Computed values

[DFT (r2SCAN)] zinc-blende boron phosphide, Sn_B, q = +1: on-site force constant of Sn (in any direction) = 23.1 eV/Å²
[DFT (PBEsol)] zinc-blende indium(III) arsenide, Sn_In, q = +1 (remark: the host's gap nearly or wholly closes in this functional): on-site force constant of Sn (in any direction) = 9.2 eV/Å²
[hybrid DFT (HSE06)] C in Fd-3m, Sn on C's site, neutral (remark: from a small supercell, whose images affect the defect strongly): on-site force constant of Sn (in any direction) = 55.1 eV/Å²
[DFT (PBEsol)] zinc-blende ZnSe in F4̄3m, No. 216, Sn_Zn, q = +2: on-site force constant of Sn (in any direction) = 11.1 eV/Å²
[DFT (r2SCAN)] diamond cubic silicon in Fd3̄m, No. 227, Sn_Si, zero net charge: on-site force constant of Sn (in any direction) = 12.8 eV/Å²
[DFT (PBEsol)] β-silicon nitride, Sn_Si, net charge -2, off-centre Sn in the optimised geometry, akin to an interstitial with an adjacent vacancy (remark: its small supercell probably lowers the symmetry): on-site force constant of Sn (softest direction) = 11.3 eV/Å², on-site force constant of Sn (intermediate direction) = 11.4 eV/Å², on-site force constant of Sn (stiffest direction) = 22.2 eV/Å²
[hybrid DFT (HSE06)] cubic boron arsenide, Sn_B, q = +1 (remark: from a small supercell, whose images affect the defect strongly): on-site force constant of Sn (in any direction) = 20.5 eV/Å²
[hybrid DFT (HSE06)] zinc-blende InP in F-43m, Sn on P's site, charge -1: on-site force constant of Sn (in any direction) = 11.6 eV/Å²
[hybrid DFT (HSE06)] aluminum antimonide (AlSb) in F4̄3m, No. 216, Sn_Sb, q = -1: on-site force constant of Sn (in any direction) = 9.8 eV/Å²
[DFT (PBEsol)] 3C-silicon carbide in F4̄3m, No. 216, Sn_C, zero net charge: on-site force constant of Sn (in any direction) = 24.8 eV/Å²